{"formula": "sodium adatom on free-standing single-layer 1T-PtSe2", "xc": "r2SCAN+rVV10", "remark": "depends on the cell's size; not checked against measurements", "binding energy of the free neutral atom to the sheet (positive if bound) [eV]": 1.80}
{"formula": "free-standing 2H-MoS2 monolayer with an Ti interstitial inside the layer", "xc": "rev-vdW-DF2", "remark": "the same atoms are lower as another defect; not checked against measurements", "binding energy of the free neutral atom to the sheet (positive if bound) [eV]": 1.82}